compound & symmetry & case & functional & remark & result \\
\hline
rock-salt PbSe & Fm-3m & Bi on Se's site, with the pure elements as reservoirs & r2SCAN+rVV10 with HSE06 band edges & not checked against measurements & formation energy with Fermi level in mid gap 2.10 eV; most stable charge with Fermi level in mid gap -1 e \\
hexagonal La2O3 & - & H(i)-Si(La) complex, charge +1, spin 1/2, about C1 symmetry, nucleus: La with 7 O at 2.40 to 2.85 Å, 3.84 Å from the atom with the most spin & DD-PBE0 on HSE06 geometries & hardly checked against measurements for such a metal; this charge is never the stable one; probably depends on the cell's size; the orbital term is left out, and may be large; the isotropic part lacks core polarization & isotropic ¹³⁹La hyperfine coupling a 37.6 MHz; axial ¹³⁹La hyperfine coupling b (A∥ = a + 2b) 11.2 MHz \\
gaseous SnMe2(OMe)2 & - & name: dimethoxodimethyltin & binary-encounter-Bethe (BEB) theory on G0W0 levels//ωB97X-D3(BJ) & not checked against measurements & electron-impact ionization rate coefficient (Maxwellian electrons, kT = 2 eV) 4.1e-16 m³/s; electron-impact ionization rate coefficient (Maxwellian electrons, kT = 3 eV) 3.6e-15 m³/s; electron-impact ionization rate coefficient (Maxwellian electrons, kT = 5 eV) 2.5e-14 m³/s; electron-impact ionization rate coefficient (Maxwellian electrons, kT = 10 eV) 1.3e-13 m³/s \\
Ru(0001) surface with a monolayer of hydrogen adsorbed at fcc hollow sites & - & Al atom (bonded to H and 2 C, and to 2 Ru of the surface) of intact adsorbed AlHMe2, coverage 0.99 per nm² & PBEsol ΔSCF on r2SCAN+rVV10 geometries & not checked against measurements; a bond of the surface opens & core-level Al 2p3/2 binding-energy shift (relative to Al bonded to H and 2 C in gaseous AlHMe2, after adding the adsorbate-free surface's work function) -2.29 eV \\